First-principles data

HSE06+SOC run on GaSe2 (P-1), electrons finished: highest power factor over relaxation time (with a coefficient of at least 100 microvolt per K, 300 K) = 3.8 ×10¹⁰ W/(m K² s), highest power factor over relaxation time (with a coefficient of at least 100 microvolt per K, 600 K) = 20 ×10¹⁰ W/(m K² s)
HSE06+SOC run on Mg2CdZnS4 (I-42m), electron carriers finished: highest power factor over relaxation time (300 K) = 2.0 ×10¹⁰ W/(m K² s), highest power factor over relaxation time (600 K) = 5.4 ×10¹⁰ W/(m K² s), highest power factor over relaxation time (900 K) = 9.7 ×10¹⁰ W/(m K² s)
r2SCAN+SOC run on BiInSe3 (Cmc21), electron carriers (remark: The undoped crystal's own electrons and holes change the coefficient by 10 μV/K or more up to 10¹⁸ per cm³ at 900 K, and the second set's often at heavier doping and lower temperature too. Those values hang on the gap, and on giving electrons and holes the same relaxation time. r2SCAN usually makes a gap too narrow. HSE06 gives these bands a gap of 1.15 eV) finished: highest power factor over relaxation time (with a coefficient of at least 100 microvolt per K, 300 K) = 2.7 ×10¹⁰ W/(m K² s), highest power factor over relaxation time (with a coefficient of at least 100 microvolt per K, 600 K) = 20 ×10¹⁰ W/(m K² s)
HSE06+SOC run on Li4P4O8N4H4·4H2O (P-1), electron carriers finished: highest power factor over relaxation time (300 K) = 3.2 ×10¹⁰ W/(m K² s), highest power factor over relaxation time (600 K) = 8.8 ×10¹⁰ W/(m K² s), highest power factor over relaxation time (900 K) = 15 ×10¹⁰ W/(m K² s)
HSE06+SOC run on Cd2P3I (C2/c), electrons finished: highest power factor over relaxation time (300 K) = 6.3 ×10¹⁰ W/(m K² s), highest power factor over relaxation time (600 K) = 19 ×10¹⁰ W/(m K² s), highest power factor over relaxation time (900 K) = 37 ×10¹⁰ W/(m K² s)
r2SCAN+SOC run on α-quartz beryllium difluoride (P3121), holes (remark: The holes are so heavy that they may hop rather than move in bands, which the calculation assumes) finished: highest power factor over relaxation time (300 K) = 15 ×10¹⁰ W/(m K² s), highest power factor over relaxation time (600 K) = 15 ×10¹⁰ W/(m K² s), highest power factor over relaxation time (900 K) = 15 ×10¹⁰ W/(m K² s)
r2SCAN+SOC run on YNbN2 (P63/mmc), holes (remark: The undoped crystal's own electrons and holes change the coefficient by 10 μV/K or more up to 10¹⁸ per cm³ at 300 K, up to 10¹⁹ at 600 K and up to 10²⁰ at 900 K, and the second set's often at heavier doping and lower temperature too. Those values, of which some even have their sign reversed, hang on the gap, and on giving electrons and holes the same relaxation time. r2SCAN usually makes a gap too narrow. HSE06 gives these bands a gap of 0.35 eV) finished: highest power factor over relaxation time (with a coefficient of at least 100 microvolt per K, 600 K) = 6.1 ×10¹⁰ W/(m K² s), highest power factor over relaxation time (with a coefficient of at least 100 microvolt per K, 900 K) = 8.8 ×10¹⁰ W/(m K² s)
r2SCAN+SOC run on Ag2SnTe2S (Cmc21), holes (remark: The undoped crystal's own electrons and holes change the coefficient by 10 μV/K or more up to 10¹⁹ per cm³ at 300 K, up to 10²⁰ at 600 K and up to 10²⁰ at 900 K, and the second set's often at heavier doping and lower temperature too. Those values, of which some even have their sign reversed, hang on the gap, and on giving electrons and holes the same relaxation time. r2SCAN usually makes a gap too narrow. HSE06 gives these bands a gap of 0.52 eV) finished: highest power factor over relaxation time (300 K) = 9.4 ×10¹⁰ W/(m K² s), highest power factor over relaxation time (600 K) = 19 ×10¹⁰ W/(m K² s), highest power factor over relaxation time (900 K) = 26 ×10¹⁰ W/(m K² s)
r2SCAN+SOC run on Cu2HgGeSeS3 (Cm), electron carriers (remark: The undoped crystal's own electrons and holes change the coefficient by 10 μV/K or more up to 10¹⁸ per cm³ at 600 K and up to 10¹⁹ at 900 K, and the second set's often at heavier doping and lower temperature too. Those values hang on the gap, and on giving electrons and holes the same relaxation time. r2SCAN usually makes a gap too narrow. HSE06 gives these bands a gap of 0.95 eV) finished: highest power factor over relaxation time (300 K) = 2.7 ×10¹⁰ W/(m K² s), highest power factor over relaxation time (600 K) = 9.8 ×10¹⁰ W/(m K² s), highest power factor over relaxation time (900 K) = 20 ×10¹⁰ W/(m K² s)
HSE06+SOC run on Al2GeS (I-42d), electron carriers finished: highest power factor over relaxation time (with a coefficient of at least 100 microvolt per K, 300 K) = 4.9 ×10¹⁰ W/(m K² s), highest power factor over relaxation time (with a coefficient of at least 100 microvolt per K, 600 K) = 18 ×10¹⁰ W/(m K² s)
r2SCAN+SOC run on AgAlO2 (silver aluminium oxide) (Pna21), electron carriers finished: highest power factor over relaxation time (300 K) = 2.6 ×10¹⁰ W/(m K² s), highest power factor over relaxation time (600 K) = 7.2 ×10¹⁰ W/(m K² s), highest power factor over relaxation time (900 K) = 13 ×10¹⁰ W/(m K² s)
r2SCAN+SOC run on CuInS2 (copper indium disulfide) (Pna21), holes (remark: The undoped crystal's own electrons and holes change the coefficient by 10 μV/K or more up to 10¹⁹ per cm³ at 600 K and up to 10²⁰ at 900 K, and the second set's often at heavier doping and lower temperature too. Those values, of which some even have their sign reversed, hang on the gap, and on giving electrons and holes the same relaxation time. r2SCAN usually makes a gap too narrow. HSE06 gives these bands a gap of 1.21 eV) finished: highest power factor over relaxation time (with a coefficient of at least 100 microvolt per K, 300 K) = 10 ×10¹⁰ W/(m K² s)